Calculated properties

cubic Ta3 W13 (Pm3̄m), (111) surface plane
functional: r2SCAN meta-GGA
E_surf: 3.85 J/m²